Calculations on the reaction CH3CHCH2* → CH3CHCH* + H* on Ru(10-15) with r2SCAN+rVV10//rev-vdW-DF2 (remark: the same calculation in rev-vdW-DF2 missed its lab check) yield an intrinsic activation energy of the surface step, from the adsorbed reactant of 0.57 eV and an energy of the activated complex relative to the reactant in the gas phase of -1.52 eV. With r2SCAN+rVV10//rev-vdW-DF2, we obtain for the elementary step MoO(OH)Br2* + * → MoOBr2* + OH* on Mo(321) (remark: the same calculation in rev-vdW-DF2 missed its lab check; further bonds break past the saddle) an intrinsic activation energy of the surface step, from the adsorbed reactant of 0.25 eV. Calculations on IrF3* → IrF2* + F* on Ir(111) with rev-vdW-DF2 (remark: this method missed its lab check) yield an intrinsic activation energy of the surface step, from the adsorbed reactant of 0.56 eV. Calculations on RhCl3* → RhCl2* + Cl* on Rh(211) with RPBE//rev-vdW-DF2 (remark: it probably has a faster way to split) yield an intrinsic activation energy of the surface step, from the adsorbed reactant of 0.07 eV and an energy of the activated complex relative to the reactant in the gas phase of -4.19 eV.